Simulation summary

Crystal	Symmetry	System	Theory	Computed bandgap energy [eV]
CuCdSr4P2As2	No. 6	-	optB88-vdW	0.00
orthorhombic nickel germanide	No. 62	under uniaxial strain of -1.5% in the [010] direction	DFT (LDA)	0.00
Lu2CsF7	No. 65	-	optB88-vdW	6.36
oxygen (O)	No. 63	at p = 1.5 GPa	r²SCAN+D3(BJ)	1.16
Mg2Cd2ZnTe5	R3m	+1.12% shear strain between [0001] and [1-100]	hybrid DFT (HSE06)	2.04
Ti2CO	No. 141	-	hybrid DFT (HSE06)	0.00
GaInCdSe2Te2	No. 5	at p = 4 GPa	hybrid DFT (HSE06)	1.91
B5N2SbPAs	No. 8	-	HISS	0.00
MgZnTe2	Pmc21	+1.2% biaxial strain in the (100) plane	r²SCAN+D3(BJ)-ATM	2.08
Ta2Nb2CN	Imm2	-	HSE12s	0.00
Ba2MgSeO6	Fm-3m	on the lattice of Ba2MgTeO6	DFT (r2SCAN)	1.10
Al6GaP4As3	No. 160	-1% (11-20) biaxial strain	DFT (PBEsol)	1.13